Simulation summary

Q: What does r²SCAN give for the (100) surface of Sr3Mg2Zn7 (C2/m) (9.3 Å film)?
A: The work function Φ is 3.03 eV.

Task: estimate the GGA-PBEsol result for a (110) thin film of CaYS2 (approx. thickness: 11 Å, orientation: {100} (parent cubic basis)) (remark: doubtful).
Answer: work function Φ 2.23 eV

Q: What does HSE12s give for the ZrNbGa (100) surface (#139) (9.6 Å slab)?
A: The work function Φ is 3.71 eV.

Q: What does N12 give for the (100) surface of Ca4Zn3In (I4/mmm) (7.8 Å film)?
A: The work function Φ is 2.96 eV.

Q: What does r2SCAN+D3(BJ) give for the Ti4Nb3 (110) surface (#139) (11.5 Å slab)?
A: The work function Φ is 4.56 eV.

Task: estimate the r2SCAN+D3(BJ) result for the (010) surface of CuPtSb (Cmce) (12.0 Å film).
Answer: work function Φ 4.79 eV

Q: What does LDA give for the FePt2Ga (100) surface (#139) (7.8 Å slab)?
A: The work function Φ is 5.16 eV.

Q: What does r²SCAN give for the Y3Ni2Zn (101) surface (#123) (6.5 Å slab)?
A: The work function Φ is 3.47 eV.

Q: What does HSE give for the (001) surface of Ni2Cu (C2/c) (8.1 Å film) (remark: doubtful: the cells may be in different spin or electronic states, so their differences needn't come from the stated change)?
A: The work function Φ is 4.28 eV.

Task: estimate the GGA-PBEsol result for the FeRh2Pt (100) surface (#119) (7.6 Å slab).
Answer: work function Φ 5.04 eV

Task: estimate the r²SCAN result for the MgAuSb (110) surface (#216) (9.1 Å slab).
Answer: work function Φ 4.01 eV

Task: estimate the TM result for a nanosheet of NbSn2S4Se2 (#12) (layer count 1).
Answer: work function Φ 5.50 eV

Q: What does WC give for the Mg3Ag2Ga9 (010) surface (#12) (9.6 Å slab)?
A: The work function Φ is 4.26 eV.

Q: What does GGA-PBEsol give for the (0001) surface of TaIr3 (R-3m) (4.5 Å film)?
A: The work function Φ is 4.95 eV.

Q: What does HLE17 give for a sheet of Fe2Ga2S5 (P63/mmc) (2 layers) (remark: not the ground state)?
A: The work function Φ is 5.86 eV.

Task: estimate the GGA-PBEsol result for the PtAl3 (100) surface (#62) (6.8 Å slab).
Answer: work function Φ 4.11 eV

Q: What does HSE give for a (001) thin film of La3Ga2Ge4 (approximately 8 Å thick, indexed in the ordered unit cell, with Sn on the outermost Ga sites) (remark: doubtful)?
A: The work function Φ is 3.81 eV.

Q: What does r²SCAN give for the (11-20) surface of TiNbAlN (P-6m2) (7.5 Å film)?
A: The work function Φ is 3.38 eV.

Q: What does GGA-PBEsol give for a neutral Se vacancy (site 1 of 3) in a sheet of ZrSnSe4 (36-atom cell) (remark: doubtful)?
A: The work function Φ is 5.20 eV.

Task: estimate the BEEF-vdW result for the AgCu5 (110) surface (#123) (7.5 Å slab).
Answer: work function Φ 4.68 eV

Q: What does GGA-PBEsol give for the (11-20) surface of Ti2Ru4PtAl3 (R3m) (4.3 Å film)?
A: The work function Φ is 4.75 eV.

Q: What does r²SCAN give for the LuZnSn2 (100) surface (#129) (4.3 Å slab)?
A: The work function Φ is 4.12 eV.

Q: What does r²SCAN give for the TaNb2 (001) surface (#139) (19.7 Å slab)?
A: The work function Φ is 3.62 eV.

Q: What does r²SCAN give for the TiIrAu (100) surface (#12) (13.1 Å slab)?
A: The work function Φ is 4.73 eV.

Q: What does GGA-PBEsol give for a (10-10) thin film of Ca2RhZn3 (roughly 9 angstroms thick, using the ordered phase's crystallographic axes)?
A: The work function Φ is 2.68 eV.

Task: estimate the GGA-PBEsol result for a (10-10) thin film of PrCd2 (roughly 9 Å in thickness, outermost Cd sites occupied by In).
Answer: work function Φ 4.46 eV

Task: estimate the GGA-PBEsol result for the Hf2CoGe2 (100) surface (#127) (12.4 Å slab).
Answer: work function Φ 3.84 eV

Task: estimate the BEEF-vdW result for the Hf2ZrN (110) surface (#52) (9.4 Å slab).
Answer: work function Φ 3.49 eV

Task: estimate the HSE result for the (111) surface of Ti6In2O (Fm-3m) (9.5 Å film).
Answer: work function Φ 4.55 eV

Task: estimate the r²SCAN result for the MgZr3Pt2PdIn2 (010) surface (#38) (19.6 Å slab).
Answer: work function Φ 4.08 eV

Task: estimate the HSE result for a (001) thin film of Mg3PdIn (approximately 9 Å thick, indexed in the ordered unit cell, with Al on the outermost In sites).
Answer: work function Φ 3.82 eV

Q: What does r²SCAN give for the NiFe2Se4 (110) surface (#12) (9.9 Å slab) (remark: doubtful)?
A: The work function Φ is 5.44 eV.